[DD-RSH-CAM] ZnInGaO4 [R3m], Bi on Ga's site (remark: further charges may be stable): emission width at 300 K (electron capture at charge +2) = 0.71 eV
[r2SCAN with HSE06 band edges] Cu2Al2SeS3 [C2], Cr on Cu's site: emission width at 300 K (electron capture at charge +1) = 0.27 eV